Formula	Symmetry	System	Functional	Result
PbFCl	Pmmn	neutral F interstitial, under -2% of biaxial strain in the (100) plane, 24-atom cell, from the pure elements	PBEsol	energy of formation 0.19 eV
InGaAlP3	P3m1	(11-20) slab, film thickness 5.9 Å	WC	electron affinity (EA) 4.91 eV